Calculated properties

scalar-relativistic ωB97M-V run on isolated neutral C–Ne atom pair, zero of energy at infinitely separated atoms, lowest electronic state obtained (remark: not checked against measurements) finished: interatomic potential energy U(r) at r = 1.3 Å = 3.478 eV, interatomic potential energy U(r) at r = 1.4 Å = 2.434 eV, interatomic potential energy U(r) at r = 1.5 Å = 1.701 eV, interatomic potential energy U(r) at r = 1.6 Å = 1.181 eV, interatomic potential energy U(r) at r = 1.8 Å = 0.548 eV, interatomic potential energy U(r) at r = 2 Å = 0.237 eV
scalar-relativistic LDA run on isolated neutral Cr–I atom pair, zero of energy at infinitely separated atoms, lowest electronic state obtained (remark: not checked against measurements) finished: interatomic potential energy U(r) at r = 0.3 Å = 8040.3 eV, interatomic potential energy U(r) at r = 0.35 Å = 5431.7 eV, interatomic potential energy U(r) at r = 0.4 Å = 3818.5 eV, interatomic potential energy U(r) at r = 0.45 Å = 2764.1 eV, interatomic potential energy U(r) at r = 0.5 Å = 2015.2 eV, interatomic potential energy U(r) at r = 0.6 Å = 1089.2 eV
scalar-relativistic r²SCAN run on isolated neutral Ti–Se atom pair, zero of energy at infinitely separated atoms, lowest electronic state obtained (remark: not checked against measurements) finished: interatomic potential energy U(r) at r = 0.6 Å = 713.0 eV, interatomic potential energy U(r) at r = 0.7 Å = 434.2 eV, interatomic potential energy U(r) at r = 0.8 Å = 276.3 eV
scalar-relativistic MP2 run on isolated neutral As–Cd atom pair, zero of energy at infinitely separated atoms, lowest electronic state obtained (remark: not checked against measurements) finished: interatomic potential energy U(r) at r = 2.4 Å = 0.376 eV, interatomic potential energy U(r) at r = 2.6 Å = 0.152 eV
scalar-relativistic LDA run on isolated neutral Mo–Sb atom pair, zero of energy at infinitely separated atoms, lowest electronic state obtained (remark: not checked against measurements) finished: interatomic potential energy U(r) at r = 2.4 Å = -3.364 eV
scalar-relativistic LDA run on an isolated pair of neutral Ag and Ta atoms, lowest electronic state found, relative to the separate atoms (remark: not checked against measurements) finished: interatomic potential energy U(r) at r = 0.4 Å = 7689.3 eV, interatomic potential energy U(r) at r = 0.45 Å = 5311.6 eV, interatomic potential energy U(r) at r = 0.5 Å = 3743.8 eV, interatomic potential energy U(r) at r = 0.6 Å = 2008.6 eV, interatomic potential energy U(r) at r = 0.7 Å = 1144.5 eV, interatomic potential energy U(r) at r = 0.8 Å = 665.1 eV
scalar-relativistic Hartree-Fock run on isolated neutral P–Ta atom pair, zero of energy at infinitely separated atoms, lowest electronic state obtained (remark: not checked against measurements; lacks spin-orbit coupling, which matters here) finished: interatomic potential energy U(r) at r = 1.5 Å = 14.37 eV, interatomic potential energy U(r) at r = 1.6 Å = 8.433 eV, interatomic potential energy U(r) at r = 1.8 Å = 1.928 eV, interatomic potential energy U(r) at r = 2 Å = -0.543 eV
scalar-relativistic CCSD(T) run on isolated neutral Ag–I atom pair, zero of energy at infinitely separated atoms, lowest electronic state obtained (remark: not checked against measurements) finished: interatomic potential energy U(r) at r = 1.6 Å = 18.01 eV, interatomic potential energy U(r) at r = 1.8 Å = 5.878 eV, interatomic potential energy U(r) at r = 2 Å = 0.538 eV, interatomic potential energy U(r) at r = 2.2 Å = -1.701 eV, interatomic potential energy U(r) at r = 2.4 Å = -2.485 eV
scalar-relativistic PBE0 run on an isolated pair of neutral K and Rb atoms, lowest electronic state found, relative to the separate atoms (remark: not checked against measurements) finished: interatomic potential energy U(r) at r = 2 Å = 5.526 eV, interatomic potential energy U(r) at r = 2.2 Å = 2.979 eV, interatomic potential energy U(r) at r = 2.4 Å = 1.632 eV, interatomic potential energy U(r) at r = 2.6 Å = 0.881 eV, interatomic potential energy U(r) at r = 2.8 Å = 0.420 eV, interatomic potential energy U(r) at r = 3 Å = 0.109 eV
scalar-relativistic CCSD(T) run on isolated neutral Sc–Xe atom pair, zero of energy at infinitely separated atoms, lowest electronic state obtained (remark: not checked against measurements) finished: interatomic potential energy U(r) at r = 1.5 Å = 33.89 eV, interatomic potential energy U(r) at r = 1.6 Å = 24.49 eV, interatomic potential energy U(r) at r = 1.8 Å = 12.53 eV, interatomic potential energy U(r) at r = 2 Å = 6.588 eV, interatomic potential energy U(r) at r = 2.2 Å = 3.412 eV, interatomic potential energy U(r) at r = 2.4 Å = 1.799 eV
scalar-relativistic CCSD(T) run on isolated neutral Be–Tl atom pair, zero of energy at infinitely separated atoms, lowest electronic state obtained (remark: not checked against measurements; lacks spin-orbit coupling, which matters here) finished: interatomic potential energy U(r) at r = 2.2 Å = -0.051 eV, interatomic potential energy U(r) at r = 2.4 Å = -0.328 eV
scalar-relativistic ωB97M-V run on an isolated pair of neutral Tc and Sn atoms, lowest electronic state found, relative to the separate atoms (remark: not checked against measurements) finished: interatomic potential energy U(r) at r = 2.4 Å = -1.923 eV